Simulation summary

LDA run on AgCu₂ (No. 227), neutral Cu-site vacancy, Ag-rich limit, 24-atom supercell (remark: doubtful: it includes the strain energy of another functional's geometry) finished: formation energy = 1.34 eV
PBEsol run on Mg₃CdZn₂Se₆ (No. 8), neutral Mg-site vacancy (site 2 of 3), 36-atom cell, chemical potentials of the pure elements finished: formation energy = 4.80 eV